compound; space group; theory; remark; result; experiment
scheelite-type LuAsO₄; -; Boltzmann equation in r2SCAN; -; "share of the lattice thermal conductivity that is tunnelling between modes at 300 K by the Boltzmann equation in r2SCAN 2.29 %; ratio of the best direction's lattice thermal conductivity to the worst's at 300 K by the Boltzmann equation in r2SCAN 1.52; lattice thermal conductivity in its worst direction at 300 K by the Boltzmann equation in r2SCAN 6.83 W/(m K); mean width of the phonons, as a share of their frequency, at 300 K by the Boltzmann equation in r2SCAN 1.07 %; mean lattice thermal conductivity at 300 K by the Boltzmann equation in r2SCAN 9.22 W/(m K); mean lattice thermal conductivity in r2SCAN at 300 K in grains of 20 nm 3.54 W/(m K)"; -
Sn2(PO4)2(SO4); Cc; r2SCANh; -; "calculated least direct gap 5.18 eV; density 3.69 g/cm³; energy above competing phases -6 meV/atom"; -
ilmenite MgSnO₃; -; hybrid DFT (HSE06); -; "lattice thermal conductivity along a at 300 K by the Boltzmann equation in HSE06 13.24 W/(m K); lattice thermal conductivity along b at 300 K by the Boltzmann equation in HSE06 13.24 W/(m K); lattice thermal conductivity along c at 300 K by the Boltzmann equation in HSE06 11.99 W/(m K); free path beyond which half of the heat is carried at 300 K by the Boltzmann equation in HSE06 84.6 nm; mean lattice thermal conductivity with one isotope of each element at 300 K by the Boltzmann equation in HSE06 13.12 W/(m K); share of the heat-carrying phonons' scattering that is by four-phonon collisions at 300 K by the Boltzmann equation in HSE06 3.9 %"; MgSnO3 (phase not stated): thermal conductivity 0.0761 W/(cm K), or 7.61 W/(m K) (317.3 K, bulk density 5.18 g/cm3, water absorption 0.26%), thermal conductivity 0.0808 W/(cm K) (321.7 K, bulk density 5.18 g/cm3, water absorption 0.26%)
DyAlCO; P63mc; hybrid DFT (HSE06); 4f levels left out; calculated band gap 2.14 eV; -